We ran r²SCAN+rVV10, with faces that a learned potential relaxed and DFT didn't on NaZn3GaS5 (space group #19) and found that its formation energy of a 5 nm particle, from slabs that a learned potential relaxed and DFT didn't is -0.899 eV per atom. We ran r²SCAN+rVV10, with faces that a learned potential relaxed and DFT didn't on CdIn2GeP4 (space group #121) and found that its formation energy of a 5 nm particle, from slabs that a learned potential relaxed and DFT didn't is -0.076 eV per atom. We ran PBEsol, with faces that a learned potential relaxed and DFT didn't on InP (space group Pa-3) and found that its formation energy of a 5 nm particle, from slabs that a learned potential relaxed and DFT didn't is 0.045 eV per atom. When GaZrTaO6 (space group #150) is calculated with r²SCAN, with faces that a learned potential relaxed and DFT didn't, the formation energy of a 5 nm particle, from slabs that a learned potential relaxed and DFT didn't is -2.860 eV per atom. When Ir2(SeO3)3 (space group #176) is calculated with r²SCAN, with faces that a learned potential relaxed and DFT didn't, the formation energy of a 5 nm particle, from slabs that a learned potential relaxed and DFT didn't is -0.590 eV per atom. When Ba3SiO5 (tribarium silicate) (space group #140) is calculated with r²SCAN, with faces that a learned potential relaxed and DFT didn't, the formation energy of a 5 nm particle, from slabs that a learned potential relaxed and DFT didn't is -3.031 eV per atom. When NaTa2Sb (space group P4/nmm) is calculated with r²SCAN+rVV10, with faces that a learned potential relaxed and DFT didn't, the formation energy of a 5 nm particle, from slabs that a learned potential relaxed and DFT didn't is -0.048 eV per atom. We ran r²SCAN, with faces that a learned potential relaxed and DFT didn't on delafossite silver nickelate (space group #166) and found that its formation energy of a 5 nm particle, from slabs that a learned potential relaxed and DFT didn't is -0.710 eV per atom.